Simulation summary

OH-terminated amorphous HfO2 (6.7 OH nm⁻²), surface Hf atom (bonded to 6 O, and to O of the adsorbate; 3.3 Å below the adsorbate-free surface's top heavy atom; one of 2 alike) beside intact adsorbed Ti(OMe)4, coverage 0.84 per nm² by r2SCAN on r2SCAN+rVV10 geometries (remark: one small patch, and a learned potential made the glass; a bond of the surface opens) -> initial-state Bader charge of Hf (no core hole) 2.63 e, Hf Bader charge (core-hole state, incl. hole charge) 2.77 e